Computed values

[RPBE ΔSCF on r²SCAN+rVV10 geometries] pristine Cu(111), surface Cu atom (bonded to 9 Cu, and to C of the adsorbate; 0.2 Å above the adsorbate-free surface's top heavy atom; one of 2 alike) beside the adsorbed product of the step W(CO)6 → W(CO)5* + CO*, surface concentration Γ = 1.14 nm⁻² (remark: its lab check passed, but had no case like this; the product may have lower forms): Cu 2p3/2 BE (vs. EF, one-point calibration to experiment) = 932.65 eV, Cu 2p3/2 binding energy shift relative to the substrate peak = -0.16 eV